Computed values

thermal ALD of Co on Co(0001) from CoCp2, then HCHO, doses: 10 Pa for 2 s then 100 Pa for 10 s, with 5 s purges by a mean-field microkinetic model on RPBE//rev-vdW-DF2 (worse than guessing on published processes) (remark: this model missed its lab check; the model has no sink for the precursor's carbon, so any that stays limits growth; saturation is unsure, as dense layers rebuild the surface; no growth of Co; that may be false, as this functional puts deposition too far uphill) -> net number of Co atoms deposited per unit area per cycle at 100 °C 0.00 atoms/nm², net number of Co atoms deposited per unit area per cycle at 200 °C 0.00 atoms/nm², net number of Co atoms deposited per unit area per cycle at 400 °C 0.00 atoms/nm²